Simulation summary

[rev-vdW-DF2//r2SCAN+rVV10] reconstructed clean β-Si3N4(0001) surface after adsorption of 2.7 HF molecules per nm², periodic surface cell, 1.50 nm² in area (remark: a rebuilt layer, which a real surface needn't reach): shift of the vacuum level from the unmodified surface (against the potential deep in the slab) = -0.45 eV
[HSE06] N on O's site with added H near the interface of amorphous Al2O3 on β-Ga2O3(-201), 3.3 Å into β-Ga2O3 from interface 1 (remark: one site in one model; the passivant doesn't stay bonded at the defect; includes a wider rearrangement of the stack; an unsure charge correction; this method missed its lab check): transition level above valence band of β-Ga2O3 (+6/+5) = 0.34 eV, transition level above valence band of β-Ga2O3 (+5/+3) = 1.13 eV
[optB88-vdW on rev-vdW-DF2 geometries] bare hexagonal La2O3(0001), ordered monolayer of the carboxylic acid C13H26O2 (R-COOH → RCOO* + H*, R = dodecyl, H* on a surface anion), 2.99 molecules per nm², 2 per cell (remark: this kind of calculation missed its lab check; such changes were mostly too negative; includes a rearrangement of the surface): change in work function on coating (the step in the vacuum level, with no band bending) = -0.92 eV
[rev-vdW-DF2//r2SCAN+rVV10] SiO2(101) (α-cristobalite, 4.9 single silanols/nm²), reaction La-O-H* + Zr(NMe2)4 → La-O-Zr(NMe2)3* + HNMe2 (next cycle's ligand exchange; following O-H* + LaCp3 → O-La(C5H5)2* + CpH and then O-La(C5H5)2* + H2O → O-La(C5H5)(OH)* + CpH and then O-La(C5H5)(OH)* + H2O → O-La(OH)2* + CpH; the grafted La is bonded to two O and two OH of the surface), simulation box cross-sectional area: 1.63 nm2 (remark: not checked against measurements; the starting surface has a lower form): reaction energy (from the separated reactants to the separated products) = -1.73 eV, reaction energy (from the separated reactants to the adsorbed products, before desorption) = -2.77 eV, desorption energy of the gaseous product = 1.03 eV
[CCSD(T)//ωB97X-D3(BJ)] gas-phase insertion of Rh(acac) into H2S to form RhH(acac)(SH), acac: acetylacetonate (remark: the same calculation in ωB97M-V missed its lab check on transition metals' reaction enthalpies; a ground state's spin is unsure): reaction enthalpy at 298 K = -166.7 kJ/mol
[r²SCAN] amorphous In-Ga-Zn oxide (In:Ga:Zn = 2:1:3), Zn atom (bonded to 4 O; 2.67 Å from the defect) at an O vacancy holding two H (charge 0; as two H on metals; the missing O was bonded to 3 In and 1 Zn; nearest metals In at 2.0 Å, Zn at 2.3 Å, In at 2.5 Å, In at 2.5 Å and Zn at 2.6 Å) (remark: not checked against measurements; a learned potential made the glass; with the core hole its sign may differ): initial-state Zn 1s binding-energy shift (relative to its element's mean in the defect-free film) = 0.02 eV, initial-state Zn 1s binding-energy shift (relative to the same atom without the defect) = 0.15 eV
[ωB97M-V/SMD//B3LYP-D4] breaking of the Si-N bond of the SiN_x model cluster Si(NHSiH3)3-NH2 by the H3PO4/H3O⁺ pair in water, 3 additional explicit water molecules, 1 M preassociated etchant, associative pathway (remark: this method missed its lab check): Gibbs energy of the reactant complex relative to the separated reactants (25 °C) = -11.0 kJ/mol, Gibbs energy of the first transition state relative to the separated reactants (Si-O forms, 25 °C) = -2.0 kJ/mol, Gibbs energy of the first intermediate relative to the separated reactants (adduct, 25 °C) = -12.8 kJ/mol, Gibbs energy of the second transition state relative to the separated reactants (H transfer, 25 °C) = -12.7 kJ/mol, Gibbs energy of the second intermediate relative to the separated reactants (adduct, 25 °C) = -43.6 kJ/mol, Gibbs energy of the third transition state relative to the separated reactants (Si-N breaks, 25 °C) = -27.3 kJ/mol
[optB88-vdW//rev-vdW-DF2] reaction AlH(CH3)2* → Al(CH3)2* + H* on Al-terminated γ-TiAl(110) precovered with 7.3 I per nm², slab area 1.37 × 10⁻¹⁴ cm² per cell (remark: the same calculation in rev-vdW-DF2 missed its lab check on clean surfaces' barriers; the layer has a lower arrangement that the search missed; the surface itself rearranges; counts from the reactant's rearranged layer; the search may have missed a lower arrangement of the layer; may include a further rebuilding of the surface; the barrier may be too low, as DFT didn't follow the whole path; it binds differently on the clean surface): energy of the transition state less that on the clean surface, both relative to the gas = 0.71 eV
[HSE06] B_Si–H complex near the Si(001)/Si4O5N2 interface, in the silicon, 3.5 Å away from interface 1 (remark: one site in one model; one charge is only metastable; this method missed its lab check): transition level above valence band of Si (0/-1) = 1.41 eV
[HSE06] 4H-SiC (P63mc), P on Si's site next to a vacancy of Si, on the hexagonal site of Si and the quasi-cubic site of Si, net spin 2 μB at charge -1 and 1 μB at charge -2 (remark: such values missed their lab check): emission width at 0 K (hole capture at charge -2) = 0.38 eV
[HSE06 on r2SCAN geometries] a-In-Ga-O (cation ratio In:Ga = 1:5), O atom (bonded to 1 In and 2 Ga; 3.03 Å from the defect) at an O vacancy (charge 0; the missing O was bonded to 1 In and 2 Ga; nearest metals Ga at 1.5 Å, Ga at 1.7 Å, In at 2.2 Å, Ga at 3.5 Å and Ga at 3.6 Å) (remark: such values missed their lab check; a learned potential made the glass): quadrupole coupling C_Q of ¹⁷O = 4.61 MHz
[PBEsol on r2SCAN+rVV10 geometries] isolated slab with 6 metal-atom layers built from bulk ferroelectric Pca21 HfO2 in the (010) orientation, c is the polar axis, 2×1 cell, bare, 2 Al substituting Hf plus 1 missing O per 53 Å² cell, in the film's middle layers (remark: not checked against measurements; the doped film is only metastable): solution energy (taking up corundum and giving off monoclinic HfO2) = 0.599 eV per Al
[r2SCAN+rVV10] Ru(10-10) with 4.4 F/nm² on the terrace, etch step *RuF4 + *F → RuF5(g) (the Ru is an adatom, and takes F from the terrace), periodic surface cell, 0.92 nm² in area (remark: not checked against measurements; its electronic state is in doubt; r2SCAN+rVV10's magnetism here may be an artefact): reaction energy (to the adsorbed product in its lowest form found) = 0.54 eV
[r²SCAN] interstitial Sb in amorphous BN with sp²-hybridized bonding, q = +2, E_F = E_g/2 above the VBM, average of the lowest-energy sites of all cells (remark: not checked against measurements; the glass is a bond-switching model; the glass settled further in some cells): solution energy (against bulk Sb) = 2.77 eV, solution energy (against a free Sb atom) = 0.23 eV
[r²SCAN] orthorhombic MgZnO2 (Pmc2₁) doped with F at 1.56% of the O sites, i.e. 6.6×10²⁰ F per cm³, ordered alloy, periodic array of neutral dopants, site beside 2 Mg and 2 Zn, at the undoped r2SCAN lattice, site symmetry m, no spin-orbit coupling (remark: not checked against measurements; another form is close in energy, and other methods may prefer it): shift of the valence band edge on doping (aligned at the host's cores) = -0.010 eV, spectral weight kept by the valence band edge = 94 %, share of the valence band edge on F = 0.0 %, shift of the conduction band edge on doping (aligned at the host's cores) = -0.069 eV, spectral weight kept by the conduction band edge = 99 %, share of the conduction band edge on F = 0.6 %
[HSE06] cassiterite (tin dioxide), Sb-Zn pair (Sb(Sn)–Zn(Sn)), charge +1, spin 1, about C1 symmetry, nucleus: Zn with 5 O at 1.95 to 2.22 Å, part of the defect, 2.29 Å from the atom with the most spin (remark: the isotropic part lacks core polarization): principal ⁶⁷Zn hyperfine value (smallest in size) = -5.39 MHz, principal ⁶⁷Zn hyperfine value (middle in size) = -6.16 MHz, principal ⁶⁷Zn hyperfine value (largest in size) = -6.58 MHz